Computed values

- MgZn3Se4 (P-43m, No. 215), substitutional Zr on the Zn site, an ordered alloy: HSE06 hybrid DFT Zr–Se nearest-neighbour bond length for charge +2 2.54 Å, displacement of Zr from the lattice site in charge state +2 0.01 Å, Zr–Se nearest-neighbour bond length for charge +1 2.60 Å, displacement of Zr from the lattice site in charge state +1 0.01 Å, Zr–Se nearest-neighbour bond length for charge 0 2.66 Å, displacement of Zr from the lattice site in charge state 0 0.02 Å
- Ca-substituted Ruddlesden-Popper Sr5Ti4O13 (1 Ca on Sr sites per 2 f.u.), stress-free, space group P1, the ideal Ruddlesden-Popper cell's axes a ≤ b: PBEsol on r²SCAN+rVV10 geometries (remark: this method missed its lab check) ε∞ along a 5.87, ε^∞_bb 5.86, c-axis electronic dielectric constant 5.67
- amorphous In-Zn oxide (In:Zn = 1:3), O atom (of those within 4 Å) whose 1s level changes most at an O vacancy holding two H (charge 0): HSE06 on r²SCAN geometries (remark: such values missed their lab check; a learned potential made the glass; some sites include a lasting rearrangement of the glass) unsigned ¹⁷O QCC (C_Q), avg. of 7 sites 3.84 MHz, ¹⁷O C_Q magnitude (min of 7 sites) 0.93 MHz, highest absolute value of C_Q(¹⁷O) across 7 sites 5.31 MHz, 1σ variation over 7 sites in the unsigned ¹⁷O NMR quadrupolar coupling C_Q 1.57 MHz
- β-ZrF4(100) with one added ZrF4 unit, ligand transfer F* + AlCl3 → Cl* + AlFCl2, which hands Cl to the added Zr atom (originally bonded to 6 F), 1.54 nm² cell: rev-vdW-DF2//r²SCAN+rVV10 (remark: r2SCAN+rVV10 missed its lab check on barriers; a lower path may exist) forward activation barrier starting from the adsorbed reactant 0.78 eV, energy of the TS referenced to the separated reactants -0.74 eV, barrier for the reverse step, starting from the adsorbed products 0.17 eV, effective activation energy Ea,eff (largest uphill climb from any state to a later one, desorption included) 1.55 eV
- α-Al2O3(0001) (hydroxylated, bridging OH: 15.3 nm⁻²), band of the O-H stretch of hydrogen-bonded OH bonded to three Al (one mode per cell) at the reacting site after the step O-SiMe3* + Al2Me6 → O-Al2Me5* + SiMe4 (earlier: SiMe3(NMe2) binds at O-H and loses NMe2 as HNMe2), 1.4 nm² cell: r²SCAN+rVV10 (remark: the product may have lower forms) avg. bond length (stretching bonds) 0.995 Å, longitudinal Cartesian force constant between the bonded atoms 35.3 eV/Å², length of the H···O hydrogen bond 1.80 Å
- wurtzite zinc(II) oxide (P63mc, No. 186), substitutional Mg on the Zn site adjacent to substitutional Li on the Zn site, charge 0, spin 1/2, about Cs symmetry, nucleus: Mg with 4 O at 1.93 to 1.97 Å, part of the defect, 3.28 Å from the atom with the most spin: DD-PBE0 on HSE06 geometries ²⁵Mg quadrupolar coupling constant CQ -3.43 MHz, site spin magnetisation (Voronoi-cell integration) -0.001 electrons
- zircon-type ZrSiO4, substitutional Li on the Zr site, with the pure elements as reservoirs: HSE06 hybrid DFT (remark: a hybrid suits this metal reservoir poorly; not checked against measurements) formation energy with the Fermi level at midgap 8.16 eV, defect charge state q (EF at midgap) -3 e, defect formation energy ΔHD,q (q = +1, EF = EV) 12.15 eV, defect formation energy ΔHD,q (q = -1, EF = EV) 14.45 eV, defect formation energy ΔHD,q (q = -3, EF = EV) 17.84 eV
- N_O + H near the interface of amorphous Al2O3 on amorphous InGaZnO4, 2.7 Å into the amorphous Al2O3 from interface 1: HISS (remark: one site in one model; shallow levels aren't counted; the passivant doesn't stay bonded at the defect; includes a wider rearrangement of the stack; a more oxidized form may be more stable; its depth differs with its charge) preferred charge state for a Fermi level at the valence band top of amorphous InGaZnO4 6 e, stable charge state at the CBM of amorphous InGaZnO4 0.00 e
- P21/c ZrO2 with 3.12% of the cations replaced by Zn, charge-balanced by O vacancies at 1.56% site concentration, clamped to the polar phase's (001) plane at +2% biaxial strain, in its own lowest orientation, one quasi-random Zr31ZnO63 cell: r2SCAN meta-GGA (remark: not checked against measurements) computed E_gap (counting any defect levels) 4.22 eV
- TiAlN2 (I41/amd, No. 141), Ar diffusing interstitially, at rest Ar takes a site of N and pushes that atom out: RPBE on rescaled r²SCAN geometries (remark: not checked against measurements; the small cell strains the interstitial, raising its energy; the small cell strains the saddle, raising its energy; by separate channels that join only at a higher energy) Em in the (001) plane (w/o ZPE) 2.23 eV, Em in the (001) plane (incl. r2SCAN ZPE) 2.23 eV
- the aqueous equilibrium [Sn(H2PO4)(OH)3(H2O)2] ⇌ [Sn(HPO4)(OH)3(H2O)2]⁻ + H⁺, ligand, in any protonation state: phosphate: DLPNO-CCSD(T)/CBS//B3LYP-D4 plus ωB97M-V/SMD solvation with no outer waters and a literature proton hydration energy (remark: the same calculation in ωB97M-V/SMD missed its lab check; the method's mean absolute error on like measurements is 4.4 log units) acidity constant pK_a at 25 °C 2.7
- aqueous conversion of [WO2(C3H4O3)(OH)(H2O)]⁻ (distorted octahedral, singlet, ligand bound by 1 alcohol O and 1 carboxyl O) to [WO2(C3H4O3)(OH)]⁻ (trigonal bipyramidal, singlet, ligand bound by 1 alcohol O and 1 carboxyl O), balanced by liquid water; ligand, in any protonation state: L-lactate: LC-ωPBE-D3(BJ)/SMD//B3LYP-D4 with no outer waters (remark: not checked against measurements) standard free energy change ΔG° at 25 °C -0.9 kJ/mol
- titanium trialuminide (I4/mmm, No. 139), He diffusing interstitially, in the fastest direction, within the (001) plane, under 1 bar of He, as if the solution stayed dilute and no compound formed: RPBE + harmonic transition-state theory on rescaled r²SCAN geometries and vibrations (remark: not checked against measurements) log₁₀ of the permeability Φ (atoms m⁻¹ s⁻¹) at 100 °C -39.3, log₁₀ of the permeability Φ (atoms m⁻¹ s⁻¹) at 400 °C -14.2, log₁₀ of the permeability Φ (atoms m⁻¹ s⁻¹) at 800 °C -2.5
- the reaction CH3CH2I* → C2H5* + I* on Ir(111) precovered with 1.9 hfac per nm², 1.61 nm² cell, hfac: hexafluoroacetylacetonate: RPBE//rev-vdW-DF2 (remark: further bonds break past the saddle; the reactant is unbound in this method, so this means little) barrier height from the adsorbed reactant to the transition state 0.20 eV
- In on Si's site with added H near the interface of pseudomorphic Si0.75Ge0.25 on Si(001), 3.4 Å into the Si from interface 1: r2SCAN meta-GGA (remark: one site in one model; the passivant doesn't stay bonded at the defect; not checked against measurements) Eb(H) at constant q = -1 (vs. free H atom, Eb > 0 means bound) 0.49 eV
- added nitrogen atom in amorphous Ta50C25N25, in one cell, at the highest saddle of the easiest endless path, with nearby atoms C 1.48, Ta 2.06, Ta 2.06, Ta 2.09 Å away, without zero-point energy: RPBE on rescaled r²SCAN geometries (remark: not checked against measurements; a cell of the glass isn't fully settled; the settled glass's own saddles weren't calculated, which makes the barrier unsure; a most stable site has a host atom moved to another place, and a lower one may have been missed; exchange with the host's own atoms wasn't searched, and may be easier; for H in metallic glasses such barriers are mostly above the measured ones; a learned potential made the glass) energy barrier to diffusion E_diff 3.25 eV